{"formula": "HfRh2Pd", "sg": "P4/mmm", "xc": "r²SCAN", "resistivity–mean free path product in the basal plane [10⁻¹⁶ Ω m²]": 7.968, "product of resistivity and electron mean free path along the c direction [10⁻¹⁶ Ω m²]": 9.233}
{"formula": "rhombohedral GaTa2C", "sg": "No. 166", "xc": "GGA-PBEsol", "resistivity–mean free path product in the basal plane [10⁻¹⁶ Ω m²]": 10.79, "product of resistivity and electron mean free path along the c direction [10⁻¹⁶ Ω m²]": 12.67}
{"formula": "rhombohedral SnPdAu2", "sg": "No. 160", "case": "constrained to the Au2CuSn lattice", "xc": "r²SCAN", "resistivity–mean free path product in the basal plane [10⁻¹⁶ Ω m²]": 10.14, "product of resistivity and electron mean free path along the c direction [10⁻¹⁶ Ω m²]": 9.828}
{"formula": "trigonal WGaCN", "sg": "No. 156", "case": "constrained to the AlWCN lattice", "xc": "GGA-PBEsol", "resistivity–mean free path product in the basal plane [10⁻¹⁶ Ω m²]": 20.15, "product of resistivity and electron mean free path along the c direction [10⁻¹⁶ Ω m²]": 22.60}